Simulation summary

When holes in La2O2Te (I4/mmm) is calculated with r2SCAN + spin-orbit coupling, the highest power factor over relaxation time (with a coefficient of at least 100 microvolt per K, 300 K) is 30 ×10¹⁰ W/(m K² s). When negative charge carriers (e⁻) in Ba$_{4}$Zn$_{3}$F$_{14}$ (P$\bar{6}$2m, hexagonal) is calculated with HSE06 + spin-orbit coupling, the highest power factor over relaxation time (300 K) is 3.1 ×10¹⁰ W/(m K² s), the highest power factor over relaxation time (600 K) is 8.5 ×10¹⁰ W/(m K² s) and the highest power factor over relaxation time (900 K) is 15 ×10¹⁰ W/(m K² s).